{"formula": "cubic Pd2AgSb(110) slab", "sg": "Fm-3m, no. 225", "case": "6.8 Å film", "xc": "LDA", "work function [eV]": 5.1}
{"formula": "CaAu2Si2", "case": "(100) film, about 11 Å thick, with Cu for the outermost Au", "xc": "HSE06", "work function [eV]": 4.1}
{"formula": "tetragonal Sc3Mo4(100) slab", "sg": "I4/mmm, no. 139", "case": "4.8 Å film", "xc": "BEEF-vdW", "work function [eV]": 3.5}
{"formula": "rhombohedral Pd3Zn2Al2(0001) slab", "sg": "R-3m, no. 166", "case": "6.8 Å film", "xc": "r²SCAN", "work function [eV]": 4.1}
{"formula": "orthorhombic CaCuIn2(010) slab", "sg": "Cmcm, no. 63", "case": "16.0 Å film", "xc": "HSE06", "work function [eV]": 3.0}
{"formula": "orthorhombic SrAuAg(110) slab", "sg": "Pnma, no. 62", "case": "6.0 Å film", "xc": "SG4", "work function [eV]": 3.3}
{"formula": "CrB-type yttrium monosilicide(001) slab", "case": "5.7 Å film", "xc": "LDA", "work function [eV]": 3.4}
{"formula": "monoclinic TaNb6Mo2(100) slab", "sg": "C2/m, no. 12", "case": "4.9 Å film", "xc": "HSE06", "work function [eV]": 3.5}
{"formula": "cubic BaCaZnIn(110) slab", "sg": "F-43m, no. 216", "case": "5.5 Å film", "xc": "BEEF-vdW", "work function [eV]": 2.8}
{"formula": "trigonal Ir2Rh(10-11) slab", "sg": "P-3m1, no. 164", "case": "11.0 Å film", "xc": "PBEsol", "work function [eV]": 5.3}
{"formula": "Zr2ZnAl", "sg": "I4/mmm", "case": "(100) surface, 6.4 Å film", "xc": "TASK", "work function [eV]": 3.4}
{"formula": "cubic MgScCuZn(110) slab", "sg": "F-43m, no. 216", "case": "6.8 Å film", "xc": "HSE06", "work function [eV]": 3.8}
{"formula": "trigonal Ru2Co(0001) slab", "sg": "P-3m1, no. 164", "case": "6.3 Å film", "xc": "LDA", "work function [eV]": 5.6}
{"formula": "orthorhombic IrGaGe2(110) slab", "sg": "Cmcm, no. 63", "case": "10.7 Å film", "xc": "r²SCAN", "work function [eV]": 4.5}
{"formula": "orthorhombic TaIr(100) slab", "sg": "Pmma, no. 51", "case": "6.9 Å film", "xc": "r2SCAN+SOC", "work function [eV]": 4.7}
{"formula": "tetragonal VPt4(110) slab", "sg": "I4/m, no. 87", "case": "4.3 Å film", "xc": "r2SCAN+SOC", "work function [eV]": 5.4}
{"formula": "rhombohedral Ti6GaC(11-20) slab", "sg": "R-3, no. 148", "case": "7.7 Å film", "xc": "PBEsol", "work function [eV]": 3.6}
{"formula": "tetragonal Mn2FeAl3(110) slab", "sg": "P4/mmm, no. 123", "case": "6.0 Å film", "xc": "HSE06", "remark": "doubtful", "work function [eV]": 4.6}
{"formula": "tetragonal Hf2CN(110) slab", "sg": "P4/nmm, no. 129", "case": "9.1 Å film", "xc": "r2SCAN+SOC", "remark": "doubtful", "work function [eV]": 2.8}
{"formula": "monoclinic MoIr4Cu3Al4(100) slab", "sg": "C2, no. 5", "case": "4.1 Å film", "xc": "r²SCAN", "work function [eV]": 4.7}
{"formula": "PtAl4Ge", "case": "(101) film, about 14 Å thick (on the ordered crystal's own axes), with Ga for the outermost Al", "xc": "r²SCAN", "work function [eV]": 4.2}
{"formula": "Y3Ag8", "case": "(001) film, about 11 Å thick ({210} on the underlying cubic axes), with Au for the outermost Ag", "xc": "HSE12s", "work function [eV]": 4.1}
{"formula": "monoclinic Ge2SbTe4(110) slab", "sg": "C2/m, no. 12", "case": "11.6 Å film", "xc": "HSE06", "work function [eV]": 4.6}
{"formula": "orthorhombic BaMg5Pt2(010) slab", "sg": "Immm, no. 71", "case": "8.2 Å film", "xc": "HSE06", "work function [eV]": 3.2}
{"formula": "Mg2LaZn2Sn2", "sg": "R-3m", "case": "(11-20) surface, 9.4 Å film", "xc": "HSE06", "work function [eV]": 3.9}
{"formula": "rhombohedral ZnRhF6(10-10) slab", "sg": "R-3, no. 148", "case": "7.2 Å film", "xc": "PBEsol", "work function [eV]": 7.9}
{"formula": "orthorhombic TaIrSi(001) slab", "sg": "Pnma, no. 62", "case": "7.3 Å film", "xc": "HSE06", "work function [eV]": 4.7}
{"formula": "monoclinic Pd5Ge(110) slab", "sg": "C2/m, no. 12", "case": "8.9 Å film", "xc": "PBEsol", "work function [eV]": 5.1}
{"formula": "tetragonal Ta8Sn(110) slab", "sg": "I4/mmm, no. 139", "case": "20.8 Å film", "xc": "r²SCAN", "work function [eV]": 4.9}
{"formula": "orthorhombic Fe2Pd6Cu(100) slab", "sg": "Fmmm, no. 69", "case": "5.8 Å film", "xc": "PBEsol", "work function [eV]": 4.9}
{"formula": "RhSn4", "sg": "I41/acd", "case": "(001) surface, 11.6 Å film", "xc": "HISS", "work function [eV]": 4.6}
{"formula": "ScTe4", "case": "(100) film, about 13 Å thick, with S for the outermost Te", "xc": "PBEsol", "work function [eV]": 5.4}